Simulation summary

Calculations on ordered Sr0.5Ca0.5GeSe2 (P2/m) (-2.4% biaxial strain parallel to (001)) with r²SCAN yield a lattice constant a of 7.050 Å, a lattice constant b of 4.068 Å, a lattice constant c of 7.353 Å, a density of 4.893 g/cm³, a mean distance to the nearest neighbour of 2.875 Å and a shortest distance from Ca to its first shell of neighbours of 2.966 Å.
With GGA-PBEsol, we obtain for BeCd2ZnTe4 (R3m) a formation energy of -0.32 eV per atom.
Calculations on copper(I) aluminate (CuAlO2) (I-42d) with GGA-PBEsol yield a density of states within about 0.4 eV of the Fermi level of 0.648 states/eV per atom and a highest zone-centre vibration of the computed cell of 775.5 cm⁻¹.
Calculations on Hg3ZnTe4 (Amm2) (at 2 GPa) with GGA-PBEsol yield a volume of 31.5 Å³ per atom.
With TPSS, we obtain for YInAl2N4 (I-4) (remark: doubtful: it includes the strain energy of another functional's geometry) a formation energy of -1.02 eV per atom.
With GGA-PBEsol, we obtain for ordered Zn2PtIn0.5Al0.5 (P-6m2) (remark: without LO-TO splitting) a highest zone-center phonon frequency of 296 cm⁻¹.
Calculations on B3PAsSb (Cm) (uniaxial strain ∥ [100]: +1.6%, transverse dimensions constant) with GGA-PBEsol yield an energy relative to the unstrained cell of 3.517 meV/atom and a uniaxial stress, positive in tension of 4.986 GPa.
With rMS-RPBEl, we obtain for ordered HgS0.25Se0.25Te0.5 (R3m) (constrained to the Cd4SSeTe2 lattice) a theoretical band gap of 0.00 eV.
Calculations on Ta9SnPb2 (C2/m) with HSE yield a theoretical band gap of 0.00 eV.
With MACE-MPA-0 (machine-learned potential), we obtain for Au3C (R-3m) a volume of 19.1 Å³ per atom.
Calculations on Sc2AsS (C2/m) with PET-MAD-S 1.6 (machine-learned potential) yield a volume of 19.1 Å³ per atom.
Calculations on A15 V3Ir (Pm-3n) with SevenNet-0 (machine-learned potential) (remark: without LO-TO splitting) yield a highest zone-center phonon frequency of 185 cm⁻¹.